Computed values

At the r²SCAN+rVV10 level, a surface Ta atom (bonded to H and 10 Ta, and to C of the adsorbate; level with the adsorbate-free surface's top heavy atom; one of 2 alike) beside intact adsorbed aniline on clean Ta(110) (surface coverage 0.81 nm⁻²) shows a bond distance R(Ta–H) of 2.30 Å, a shortest Ta–Ta bond length of 2.74 Å, a maximum Ta–Ta bond length of 3.33 Å and a d(Ta–C_ads) of 2.52 Å.